Q: What does LAK on r2SCAN geometries give for a Ga atom (bonded to 4 O at 1.83 to 1.86 Å) in amorphous InGaZnO4 (cooled at 3 K/ps) (defect-free, quenched sample 1) (remark: such values missed their lab check; a learned potential made the glass)?
A: The ⁷¹Ga NMR quadrupolar coupling parameter C_Q is -17.1 MHz.